Simulation summary

formula & space group & theory & result \\
\hline
NdGaGe2O7 & #14 & r2SCAN & principal EFG component Vzz at the Ga site -4.80 ×10²¹ V/m²; electric field gradient asymmetry η at the gallium nucleus 0.96; Ga quadrupolar coupling constant CQ (absolute value) 19.8 MHz; highest pure quadrupole resonance frequency of gallium 11.3 MHz \\
La2Ru2Si2B & #12 & r2SCAN & principal EFG component Vzz at the La site -3.25 ×10²¹ V/m²; electric field gradient asymmetry η at the lanthanum nucleus 0.39; La quadrupolar coupling constant CQ (absolute value) 16.2 MHz; highest pure quadrupole resonance frequency of lanthanum 3.41 MHz; principal EFG component Vzz at the Ru site 2.22 ×10²¹ V/m²; electric field gradient asymmetry η at the ruthenium nucleus 0.75 \\
Sr2GaSiP & P21/m & r2SCAN+rVV10 & principal EFG component Vzz at the P site -5.27 ×10²¹ V/m²; electric field gradient asymmetry η at the phosphorus nucleus 0.84 \\
C4H8MgN2O8S & #2 & r2SCAN+rVV10 & principal EFG component Vzz at the Mg site 0.42 ×10²¹ V/m²; electric field gradient asymmetry η at the magnesium nucleus 0.31; Mg quadrupolar coupling constant CQ (absolute value) 2.04 MHz; highest pure quadrupole resonance frequency of magnesium 0.601 MHz; principal EFG component Vzz at the S site 22.1 ×10²¹ V/m²; electric field gradient asymmetry η at the sulfur nucleus 0.36 \\
Ba2Mg6PdGa & #166 & r2SCAN & principal EFG component Vzz at the Ba site -6.46 ×10²¹ V/m²; electric field gradient asymmetry η at the barium nucleus 0.00; Ba quadrupolar coupling constant CQ (absolute value) 36.8 MHz; highest pure quadrupole resonance frequency of barium 18.4 MHz; principal EFG component Vzz at the Mg site -2.25 ×10²¹ V/m²; electric field gradient asymmetry η at the magnesium nucleus 0.04 \\
AgCrS2 (silver chromium disulfide) & #194 & r2SCAN & principal EFG component Vzz at the S site 4.17 ×10²¹ V/m²; electric field gradient asymmetry η at the sulfur nucleus 0.00; S quadrupolar coupling constant CQ (absolute value) 7.01 MHz; highest pure quadrupole resonance frequency of sulfur 3.50 MHz \\
K3RuH7 & #42 & r2SCAN & principal EFG component Vzz at the Ru site -9.60 ×10²¹ V/m²; electric field gradient asymmetry η at the ruthenium nucleus 0.07; Ru quadrupolar coupling constant CQ (absolute value) 107 MHz; highest pure quadrupole resonance frequency of ruthenium 32.0 MHz \\
K2Po(OH)6 & #148 & r2SCAN & principal EFG component Vzz at the K site -0.40 ×10²¹ V/m²; electric field gradient asymmetry η at the potassium nucleus 0.00; K quadrupolar coupling constant CQ (absolute value) 0.590 MHz; highest pure quadrupole resonance frequency of potassium 0.295 MHz; principal EFG component Vzz at the Po site -12.3 ×10²¹ V/m²; electric field gradient asymmetry η at the polonium nucleus 0.00 \\
Ba2Sc2Sb2P & I4/mmm & r2SCAN+rVV10 & principal EFG component Vzz at the Ba site -8.02 ×10²¹ V/m²; electric field gradient asymmetry η at the barium nucleus 0.00; Ba quadrupolar coupling constant CQ (absolute value) 45.8 MHz; highest pure quadrupole resonance frequency of barium 22.9 MHz; principal EFG component Vzz at the Sc site -8.47 ×10²¹ V/m²; electric field gradient asymmetry η at the scandium nucleus 0.24 \\
CsK2Ag3Bi2 & R-3m & r2SCAN+rVV10 & principal EFG component Vzz at the Cs site -1.64 ×10²¹ V/m²; electric field gradient asymmetry η at the cesium nucleus 0.00; Cs quadrupolar coupling constant CQ (absolute value) 0.136 MHz; highest pure quadrupole resonance frequency of cesium 0.029 MHz; principal EFG component Vzz at the K site 1.77 ×10²¹ V/m²; electric field gradient asymmetry η at the potassium nucleus 0.00 \\
Ti2NiPdCu2Al2 & P-4m2 & r2SCAN & principal EFG component Vzz at the Ti site -0.26 ×10²¹ V/m²; electric field gradient asymmetry η at the titanium nucleus 0.52; Ti quadrupolar coupling constant CQ (absolute value) 1.58 MHz; highest pure quadrupole resonance frequency of titanium 0.330 MHz; principal EFG component Vzz at the Ni site 0.24 ×10²¹ V/m²; electric field gradient asymmetry η at the nickel nucleus 0.00 \\
Ca5Te4S & #71 & r2SCAN+rVV10 & principal EFG component Vzz at the S site -1.80 ×10²¹ V/m²; electric field gradient asymmetry η at the sulfur nucleus 0.03; S quadrupolar coupling constant CQ (absolute value) 3.02 MHz; highest pure quadrupole resonance frequency of sulfur 1.51 MHz \\